Simulation summary

La substituting for Ba (La_{Ba}) in Ba₄Fe₃PbO₁₂ (Im-3m) (1 in 8) was studied in PBEsol, where its mean density of states in a window of roughly ±0.4 eV centred on EF equals 0.307 states/eV per atom, its net magnetic moment of the simulation cell (spin only) equals 22.57 Bohr magnetons and its maximum site-projected spin moment equals 2.891 Bohr magnetons. Within r2SCAN, FeIr₇ (I4/mmm) is found to have a mean density of states in a window of roughly ±0.4 eV centred on EF of 0.816 states/eV per atom and a maximum site-projected spin moment of 3.322 Bohr magnetons. Cd substituting for Al (Cd_{Al}) in Ba₂CaPt₇Al₂ (C2/m) (1 in 6) was studied in HSE06, where its mean density of states in a window of roughly ±0.4 eV centred on EF equals 0.303 states/eV per atom. Within PBEsol, Y₃ScRu₆Ni₂ (R3m) is found to have a mean density of states in a window of roughly ±0.4 eV centred on EF of 0.866 states/eV per atom and a mixing energy relative to Sc₂Ru₃Ni and Y₂Ru₃Ni in the R-3m structure of 5.983 meV per atom. Within HSE06, β-Nb₂C is found to have a mean density of states in a window of roughly ±0.4 eV centred on EF of 0.334 states/eV per atom. Within OFR2, Ir₂ZnAl (P4/mmm) is found to have a mean density of states in a window of roughly ±0.4 eV centred on EF of 0.285 states/eV per atom. A neutral Au interstitial in MgAu5Bi (P4/mmm) (28-atom cell) was studied in optB88-vdW, where its mean density of states in a window of roughly ±0.4 eV centred on EF equals 0.335 states/eV per atom. NbMo₃ (P4/mmm) was studied in TM, where its mean density of states in a window of roughly ±0.4 eV centred on EF equals 0.536 states/eV per atom. Mn substituting for Ta (Mn_{Ta}) (site 3 of 4) in Ta₄V₂C₃ (P3m1) (1 in 16) was studied in PBEsol, where its mean density of states in a window of roughly ±0.4 eV centred on EF equals 0.458 states/eV per atom, its spin polarization ratio near the Fermi energy equals 0.37 % and its maximum site-projected spin moment equals 1.489 Bohr magnetons. Within r2SCAN, P substituting for S (next to 2 Nb and 1 W) in a sheet of NbWSnS6 (1 in 30) is found to have a mean density of states in a window of roughly ±0.4 eV centred on EF of 0.274 states/eV per atom. Within LDA, a neutral H interstitial in K2MgCoH6 (P-3) (30-atom cell) is found to have a mean density of states in a window of roughly ±0.4 eV centred on EF of 0.184 states/eV per atom. Within r²SCAN+SOC, a neutral Zr vacancy (3-fold site) in Hf2Zr3N4 (P-3m1) (36-atom cell) is found to have a mean density of states in a window of roughly ±0.4 eV centred on EF of 0.415 states/eV per atom. Mg substituting for Zn (site 2 of 2) in Pd12Zn3Bi (P4/mmm) (1 in 6) was studied in r²SCAN+SOC, where its mean density of states in a window of roughly ±0.4 eV centred on EF equals 0.733 states/eV per atom. Ca2Pt7ZnP3 (I-4m2) was studied in PBEsol, where its mean density of states in a window of roughly ±0.4 eV centred on EF equals 0.324 states/eV per atom. Within PBEsol, Cu₂SnSeTe₂ (Cmc2₁) is found to have a mean density of states in a window of roughly ±0.4 eV centred on EF of 0.338 states/eV per atom. Cr substituting for V in Nb7V (I4/mmm) (1 in 4) was studied in HSE06, where its mean density of states in a window of roughly ±0.4 eV centred on EF equals 1.174 states/eV per atom. Within HSE06, Bi substituting for Ge (Bi_{Ge}) in Ni₉Ge₂As (P4/mmm) (1 in 8) (remark: doubtful: the average over energy may be far from the value at the Fermi level itself, and can even change the other way) is found to have a mean density of states in a window of roughly ±0.4 eV centred on EF of 0.349 states/eV per atom. NbNiGe (I4/mmm) was studied in r2SCAN, where its mean density of states in a window of roughly ±0.4 eV centred on EF equals 0.615 states/eV per atom. A neutral Mg-on-Y antisite in Mg5Y (R32) (24-atom cell) was studied in LAK, where its mean density of states in a window of roughly ±0.4 eV centred on EF equals 0.517 states/eV per atom. Within HSE06, neutral antisite Nb on the Ir sublattice (Nb_{Ir}) in Ta₂NbIr (P4₂/mmc) (32-atom cell) is found to have a mean density of states in a window of roughly ±0.4 eV centred on EF of 0.451 states/eV per atom. Within r2SCAN, Nb substituting for Ti in MgTiFe4 (F-43m) (1 in 4) (remark: doubtful) is found to have a mean density of states in a window of roughly ±0.4 eV centred on EF of 0.757 states/eV per atom, a spin polarization ratio near the Fermi energy of -42.96 %, a net magnetic moment of the simulation cell (spin only) of 29.28 Bohr magnetons and a maximum site-projected spin moment of 2.485 Bohr magnetons. TaW3S2Se6 (Pmm2) was studied in GFN1-xTB (tight binding), where its mean density of states in a window of roughly ±0.4 eV centred on EF equals 0.406 states/eV per atom. Within LDA, Fe₂NiAl₃ (P4/mmm) is found to have a mean density of states in a window of roughly ±0.4 eV centred on EF of 0.869 states/eV per atom, a spin polarization ratio near the Fermi energy of -21.26 % and a maximum site-projected spin moment of 0.307 Bohr magnetons. A neutral Co monovacancy (V_{Co}) in CaCoMnGe₂ (I-4m2) (25-atom cell) was studied in optPBE-vdW, where its mean density of states in a window of roughly ±0.4 eV centred on EF equals 0.648 states/eV per atom, its spin polarization ratio near the Fermi energy equals -7.85 %, its net magnetic moment of the simulation cell (spin only) equals 13.04 Bohr magnetons and its maximum site-projected spin moment equals 2.756 Bohr magnetons.